Computed values

Compound	Space group	System	measured	Theory	Remark	Result
Ti$_5$Sb$_3$	No. 140	(101)-oriented surface, 9.6 Å film	-	PET-OMat-S (machine-learned potential)	-	surface energy 0.9 J/m2
NiCu$_4$Al$_5$	No. 123	(101)-oriented surface, 11.6 Å film	-	r2SCAN+rVV10	-	density of states within about 0.2 eV of the Fermi level 0.290 states/eV per atom
Hf$_4$Ti$_3$C$_2$N$_5$	No. 160	P$_\text{N}$ defect (site 2 of 5), 20% P	-	DFT-LDA	-	density of states within about 0.4 eV of the Fermi level 0.330 states/eV per atom
hexagonal perovskite rubidium cobalt trichloride	No. 194	(11$\bar{2}$0)-oriented surface, 13.8 Å film	-	r2SCAN meta-GGA	-	surface energy 0.2 J/m2
ordered Mg$_{0.2}$Zn$_{0.8}$O	No. 160	-	-	r2SCAN meta-GGA	-	energy of formation -1.9 eV/atom
GaAl5P3As3	Pm	neutral P interstitial, 24-atom cell, from the pure elements	-	r2SCAN+rVV10	doubtful: it includes the strain energy of another functional's geometry	defect formation energy 3.6 eV
TiNi$_3$Al$_6$	No. 38	-	-	r2SCAN meta-GGA	-	mean distance from Ni to its 12 nearest neighbours 2.629 Å
ordered AgInTe$_{1.5}$Se$_{0.5}$	No. 5	-	-	DFT (PBEsol)	-	shear modulus (Hill average) 14.44 GPa; Young's modulus (Hill average) 39.25 GPa; highest zone-centre vibration of the computed cell 188.7 cm⁻¹; energy of mixing from AgInTe2 and AgInSe2 in the I-42d structure 5.757 meV/atom; Poisson's ratio (Hill average) 0.359; longitudinal speed of sound in a polycrystal 3.316 km/s
Au$_2$Cu$_2$Sn	No. 107	-	-	DFT-LDA	-	density of states within about 0.4 eV of the Fermi level 0.288 states/eV per atom
orthorhombic perovskite yttrium indium oxide	-	(100)-oriented surface, 5.8 Å film	-	r2SCAN meta-GGA	-	electron affinity 3.5 eV
CsHg2InSe4	I222	(100) surface, 13.7 Å film	-	HSE06 hybrid DFT	-	ionization energy 6.0 eV
PdTl$_2$Cl$_6$	No. 225	-	-	PET-MAD-S 1.6 (machine-learned potential)	-	bulk modulus 18 GPa
Fr2ScInCl6	Fm-3m	-	-	HSE06 hybrid DFT	-	calculated smallest direct gap 3.945 eV
Cs$_4$RhO$_4$	No. 12	-	-	DFT-LDA	-	largest spin moment on one atom 1.494 μB
Sc$_2$ZrIn	No. 139	(100)-oriented surface, 8.8 Å film	-	BEEF-vdW	-	work function 3.7 eV
Co7Ga	Fm-3m	-	-	MS-PBEl	-	density of states within about 0.4 eV of the Fermi level 0.762 states/eV per atom; spin polarisation near the Fermi level -40.05 %; largest spin moment on one atom 1.625 μB
CsRbFeH$_4$	No. 119	-	-	r2SCAN meta-GGA	-	density 2.883 g/cm³; mean distance to the nearest neighbour 2.036 Å; lattice constant a 6.362 Å; lattice constant c 7.919 Å; mean distance from Cs to its 8 nearest neighbours 3.061 Å; mean distance from Rb to its 8 nearest neighbours 3.061 Å
Zr4TiPt	Amm2	-	-	PET-OMat-S (machine-learned potential)	-	shear modulus (Hill average) 22.22 GPa; Young's modulus (Hill average) 62.25 GPa; highest zone-centre vibration of the computed cell 215.8 cm⁻¹; energy of mixing from Ti5Pt and Zr5Pt in the Cmmm structure 15.38 meV/atom; Poisson's ratio (Hill average) 0.401; longitudinal speed of sound in a polycrystal 4.043 km/s
HfFeGe	I4/mmm	-	-	optB86b-vdW	-	net moment 0.7 μB/atom
CsUAuSe$_3$	No. 63	(110)-oriented surface, 4.0 Å film	-	r2SCAN meta-GGA	-	ionization energy 4.3 eV
MgCuSb	No. 186	(10$\bar{1}$0)-oriented surface, 3.7 Å film	-	r2SCAN+SOC	doubtful: it includes the strain energy of another functional's geometry	surface energy 0.8 J/m2
ScHf$_2$N$_3$	No. 164	(10$\bar{1}$0)-oriented surface, 5.5 Å film	-	r2SCAN meta-GGA	-	mean distance to the nearest neighbour 2.011 Å; distance between the film's outermost nuclei 4.255 Å; shortest distance between two atoms 1.947 Å
VPt4Pd2	C2/m	(110) surface, 7.0 Å film	-	HSE06 hybrid DFT	-	calculated band gap 0.0 eV
rhombohedral BFO	-	-	ordered moment = 3.7 μB (perovskite, for Fe, neutron diffraction)	r2SCAN+rVV10	-	largest spin moment on one atom 3.874 μB
iron(II) pyrophosphate	No. 12	Sb$_\text{P}$ defect, 1 in 6	-	HSE06 hybrid DFT	-	net spin moment of the cell 24 μB; largest spin moment on one atom 3.736 μB
tantalum(IV) sulfide	No. 166	Na$_\text{Ta}$ defect, 1 in 8	-	rVV10	-	density of states within about 0.4 eV of the Fermi level 0.416 states/eV per atom
Ta4WTe10	Cm	neutral Te vacancy (site 10 of 10), 45-atom cell, from the pure elements	-	rev-vdW-DF2	doubtful: it includes the strain energy of another functional's geometry	defect formation energy 2.4 eV
Al$_5$NP$_3$As	No. 44	(010)-oriented surface, 3.8 Å film	-	HSE06 hybrid DFT	-	electron affinity 3.7 eV
Sc$_6$As$_3$SeS$_2$	No. 12	neutral Sc$_\text{As}$ defect (site 2 of 2), 36-atom cell	-	HSE06 hybrid DFT	-	density of states within about 0.4 eV of the Fermi level 0.398 states/eV per atom
ordered Ga$_{0.75}$Al$_{0.25}$P$_{0.25}$Sb$_{0.75}$	-	(11$\bar{2}$0) thin film, about 8 Å thick (on the ordered crystal's own axes), with Bi for the outermost Sb	-	DFT (PBEsol)	-	electron affinity 3.7 eV
Rh$_4$PtGa$_5$	No. 123	(101)-oriented surface, 8.6 Å film	-	r2SCAN meta-GGA	-	density of states within about 0.2 eV of the Fermi level 0.390 states/eV per atom
ordered In$_{0.5}$Al$_{0.5}$S	No. 12	(110)-oriented surface, 15.2 Å film	-	DFT-LDA	-	surface energy 0.7 J/m2